crystal; case; method; remark; standard deviation σ of the entire In, Ga and H hyperfine pattern in ESR [mT]; standard deviation of the full EPR spectrum due to In, Ga and H hyperfine splittings excluding the largest-contributing nucleus [mT]; effective fraction of the ~170-atom cell over which the spin is delocalised (participation ratio)
low-density amorphous InGaZnO4 (4.75 g/cm³); "O vacancy holding two H (charge +1; as H2; the missing O was bonded to 2 In, 1 Ga and 1 Zn; nearest metals Zn at 2.2 Å, Ga at 2.3 Å, In at 2.6 Å, In at 2.6 Å and Ga at 3.2 Å)"; r²SCAN; "not checked against measurements; a learned potential made the glass; this form is never the stable one in HSE06"; 77.2; 51.0; 0.047